Calculated properties

the Cd–In pair (neutral atoms, isolated) (lowest state found, φ defined by V(r) = (Z_1Z_2e²/4πε_0r)φ(r)) was studied in scalar-relativistic r²SCAN (remark: not checked against measurements), where its screening function (2.4 Å apart) equals 1.82e-05, its screening function (2.6 Å apart) equals -1.59e-05 and its screening function (2.8 Å apart) equals -3.04e-05.

Within scalar-relativistic r²SCAN, the B–Sb pair (neutral atoms, isolated) (lowest state found, φ defined by V(r) = (Z_1Z_2e²/4πε_0r)φ(r)) (remark: not checked against measurements) is found to have a screening function (0.9 Å apart) of 0.0181, a screening function (1 Å apart) of 0.0130, a screening function (1.1 Å apart) of 0.00925, a screening function (1.2 Å apart) of 0.00640, a screening function (1.3 Å apart) of 0.00418 and a screening function (1.4 Å apart) of 0.00247.

an isolated system of two neutral bismuth atoms (lowest state found, φ defined by V(r) = (Z_1Z_2e²/4πε_0r)φ(r)) was studied in scalar-relativistic r²SCAN (remark: not checked against measurements), where its screening function (1 Å apart) equals 0.00472 and its screening function (1.1 Å apart) equals 0.00333.

Within scalar-relativistic r²SCAN, the V–Mn pair (neutral atoms, isolated) (lowest state found, φ defined by V(r) = (Z_1Z_2e²/4πε_0r)φ(r)) (remark: not checked against measurements) is found to have a screening function (0.5 Å apart) of 0.0633, a screening function (0.6 Å apart) of 0.0382 and a screening function (0.7 Å apart) of 0.0232.

the N–V pair (neutral atoms, isolated) (lowest state found, φ defined by V(r) = (Z_1Z_2e²/4πε_0r)φ(r)) was studied in scalar-relativistic r²SCAN (remark: not checked against measurements), where its screening function (0.35 Å apart) equals 0.148, its screening function (0.4 Å apart) equals 0.122, its screening function (0.45 Å apart) equals 0.102, its screening function (0.5 Å apart) equals 0.0834 and its screening function (0.6 Å apart) equals 0.0538.

Within scalar-relativistic r²SCAN, the K–Ta pair (neutral atoms, isolated) (lowest state found, φ defined by V(r) = (Z_1Z_2e²/4πε_0r)φ(r)) (remark: not checked against measurements; lacks spin-orbit coupling, which matters here) is found to have a screening function (2.8 Å apart) of -9.3e-05.

the Ge–Ag pair (neutral atoms, isolated) (lowest state found, φ defined by V(r) = (Z_1Z_2e²/4πε_0r)φ(r)) was studied in scalar-relativistic r²SCAN (remark: not checked against measurements), where its screening function (1.3 Å apart) equals 0.00240, its screening function (1.4 Å apart) equals 0.00159, its screening function (1.5 Å apart) equals 0.00104, its screening function (1.6 Å apart) equals 0.000644, its screening function (1.8 Å apart) equals 0.000171 and its screening function (2 Å apart) equals -6.02e-05.

the Te–Au pair (neutral atoms, isolated) (lowest state found, φ defined by V(r) = (Z_1Z_2e²/4πε_0r)φ(r)) was studied in scalar-relativistic r²SCAN (remark: not checked against measurements), where its screening function (0.4 Å apart) equals 0.0595, its screening function (0.45 Å apart) equals 0.0467, its screening function (0.5 Å apart) equals 0.0376, its screening function (0.6 Å apart) equals 0.0253, its screening function (0.7 Å apart) equals 0.0171 and its screening function (0.8 Å apart) equals 0.0117.

the I–Ba pair (neutral atoms, isolated) (lowest state found, φ defined by V(r) = (Z_1Z_2e²/4πε_0r)φ(r)) was studied in scalar-relativistic r²SCAN (remark: not checked against measurements), where its screening function (2.4 Å apart) equals -5.16e-05 and its screening function (2.6 Å apart) equals -0.000169.

an isolated pair of neutral Sc and Os atoms (lowest electronic state found, the interaction energy over the bare nuclei's repulsion) was studied in scalar-relativistic r²SCAN (remark: not checked against measurements), where its screening function (0.3 Å apart) equals 0.118, its screening function (0.35 Å apart) equals 0.0918, its screening function (0.4 Å apart) equals 0.0719, its screening function (0.45 Å apart) equals 0.0567, its screening function (0.5 Å apart) equals 0.0453 and its screening function (0.6 Å apart) equals 0.0299.

Within scalar-relativistic r²SCAN, an isolated pair of neutral V and As atoms (lowest electronic state found, the interaction energy over the bare nuclei's repulsion) (remark: not checked against measurements; r2SCAN's free V atom has a configuration that isn't the lowest in CCSD(T)) is found to have a screening function (1.5 Å apart) of 0.00130, a screening function (1.6 Å apart) of 0.000713, a screening function (1.8 Å apart) of -3.52e-05 and a screening function (2 Å apart) of -0.000379.

Within scalar-relativistic r²SCAN, the Sc–Re pair (neutral atoms, isolated) (lowest state found, φ defined by V(r) = (Z_1Z_2e²/4πε_0r)φ(r)) (remark: not checked against measurements) is found to have a screening function (0.7 Å apart) of 0.0198, a screening function (0.8 Å apart) of 0.0131 and a screening function (0.9 Å apart) of 0.00864.

the Al–Rh pair (neutral atoms, isolated) (lowest state found, φ defined by V(r) = (Z_1Z_2e²/4πε_0r)φ(r)) was studied in scalar-relativistic r²SCAN (remark: not checked against measurements), where its screening function (0.2 Å apart) equals 0.252, its screening function (0.25 Å apart) equals 0.193, its screening function (0.3 Å apart) equals 0.152, its screening function (0.35 Å apart) equals 0.123, its screening function (0.4 Å apart) equals 0.101 and its screening function (0.45 Å apart) equals 0.0814.

an isolated system of two neutral sodium atoms (lowest state found, φ defined by V(r) = (Z_1Z_2e²/4πε_0r)φ(r)) was studied in scalar-relativistic r²SCAN (remark: not checked against measurements), where its screening function (1.4 Å apart) equals 0.00468, its screening function (1.5 Å apart) equals 0.00344, its screening function (1.6 Å apart) equals 0.00257, its screening function (1.8 Å apart) equals 0.00145, its screening function (2 Å apart) equals 0.000729 and its screening function (2.2 Å apart) equals 0.000183.

Within scalar-relativistic r²SCAN, an isolated pair of neutral Na and Zn atoms (lowest electronic state found, the interaction energy over the bare nuclei's repulsion) (remark: not checked against measurements) is found to have a screening function (2.8 Å apart) of -5.95e-05.

the Cr–Ag pair (neutral atoms, isolated) (lowest state found, φ defined by V(r) = (Z_1Z_2e²/4πε_0r)φ(r)) was studied in scalar-relativistic r²SCAN (remark: not checked against measurements), where its screening function (1.2 Å apart) equals 0.00399, its screening function (1.3 Å apart) equals 0.00284, its screening function (1.4 Å apart) equals 0.00197, its screening function (1.5 Å apart) equals 0.00135, its screening function (1.6 Å apart) equals 0.000909 and its screening function (1.8 Å apart) equals 0.000356.

Within scalar-relativistic r²SCAN, the Rb–La pair (neutral atoms, isolated) (lowest state found, φ defined by V(r) = (Z_1Z_2e²/4πε_0r)φ(r)) (remark: not checked against measurements) is found to have a screening function (0.8 Å apart) of 0.0159, a screening function (0.9 Å apart) of 0.0116 and a screening function (1 Å apart) of 0.00864.

the Mg–Ga pair (neutral atoms, isolated) (lowest state found, φ defined by V(r) = (Z_1Z_2e²/4πε_0r)φ(r)) was studied in scalar-relativistic r²SCAN (remark: not checked against measurements), where its screening function (0.5 Å apart) equals 0.0692, its screening function (0.6 Å apart) equals 0.0486, its screening function (0.7 Å apart) equals 0.0344, its screening function (0.8 Å apart) equals 0.0234, its screening function (0.9 Å apart) equals 0.0160 and its screening function (1 Å apart) equals 0.0112.

an isolated system of two neutral silver atoms (lowest state found, φ defined by V(r) = (Z_1Z_2e²/4πε_0r)φ(r)) was studied in scalar-relativistic r²SCAN (remark: not checked against measurements), where its screening function (0.35 Å apart) equals 0.0947, its screening function (0.4 Å apart) equals 0.0744, its screening function (0.45 Å apart) equals 0.0602, its screening function (0.5 Å apart) equals 0.0496, its screening function (0.6 Å apart) equals 0.0340 and its screening function (0.7 Å apart) equals 0.0226.

Within scalar-relativistic r²SCAN, the Al–Cs pair (neutral atoms, isolated) (lowest state found, φ defined by V(r) = (Z_1Z_2e²/4πε_0r)φ(r)) (remark: not checked against measurements) is found to have a screening function (2 Å apart) of 0.000861, a screening function (2.2 Å apart) of 0.000422, a screening function (2.4 Å apart) of 0.000151, a screening function (2.6 Å apart) of -1.88e-05 and a screening function (2.8 Å apart) of -0.000124.

the Hg–Tl pair (neutral atoms, isolated) (lowest state found, φ defined by V(r) = (Z_1Z_2e²/4πε_0r)φ(r)) was studied in scalar-relativistic r²SCAN (remark: not checked against measurements; lacks spin-orbit coupling, which matters here), where its screening function (2 Å apart) equals 0.000122, its screening function (2.2 Å apart) equals 4.99e-05, its screening function (2.4 Å apart) equals 1.53e-05, its screening function (2.6 Å apart) equals -6.22e-07 and its screening function (2.8 Å apart) equals -7.21e-06.

an isolated pair of neutral Be and Al atoms (lowest electronic state found, the interaction energy over the bare nuclei's repulsion) was studied in scalar-relativistic r²SCAN (remark: not checked against measurements), where its screening function (0.25 Å apart) equals 0.286, its screening function (0.3 Å apart) equals 0.245, its screening function (0.35 Å apart) equals 0.209, its screening function (0.4 Å apart) equals 0.175, its screening function (0.45 Å apart) equals 0.147 and its screening function (0.5 Å apart) equals 0.122.

the Sn–Au pair (neutral atoms, isolated) (lowest state found, φ defined by V(r) = (Z_1Z_2e²/4πε_0r)φ(r)) was studied in scalar-relativistic r²SCAN (remark: not checked against measurements), where its screening function (0.4 Å apart) equals 0.0603, its screening function (0.45 Å apart) equals 0.0473, its screening function (0.5 Å apart) equals 0.0379, its screening function (0.6 Å apart) equals 0.0254, its screening function (0.7 Å apart) equals 0.0171 and its screening function (0.8 Å apart) equals 0.0116.

the Y–Cs pair (neutral atoms, isolated) (lowest state found, φ defined by V(r) = (Z_1Z_2e²/4πε_0r)φ(r)) was studied in scalar-relativistic r²SCAN (remark: not checked against measurements), where its screening function (0.35 Å apart) equals 0.0941, its screening function (0.4 Å apart) equals 0.0737, its screening function (0.45 Å apart) equals 0.0595, its screening function (0.5 Å apart) equals 0.0491, its screening function (0.6 Å apart) equals 0.0342 and its screening function (0.7 Å apart) equals 0.0235.